Calculations on trigonal CoAuCu₂Sn₄ (P3m1, No. 156) (1.5 GPa) with PBE yield a relative volume variation of -1.643 %.
Calculations on Cu2InAlO4 (P-3m1) (at 4.5 GPa) with PBE yield a relative volume variation of -3.234 %.
With PBEsol, we obtain for tetragonal K₂SbNbO₆ (P4/mmm, No. 123) (5 GPa) a relative volume variation of -2.615 %.
With PBEsol, we obtain for tetragonal Sr₂TiPbO₆ (P4/mmm, No. 123) (2.5 GPa) a relative volume variation of -1.544 %.
With r2SCAN, we obtain for tetragonal Mg₃Cu₂O₄Cl₂ (I4/mmm, No. 139) (6 GPa) a relative volume variation of -12.24 %.
Calculations on trigonal PdReTe₄ (P-3m1, No. 164) (1.5 GPa) with rev-vdW-DF2 yield a relative volume variation of -2.642 %.
Calculations on tetragonal ordered CdS₀.₅Se₀.₅ (P4/mmm, No. 123) (6 GPa) with LDA yield a relative volume variation of -5.912 %.
With PBEsol, we obtain for TaCr2 (P63/mmc) (at 5 GPa) a relative volume variation of -1.824 %.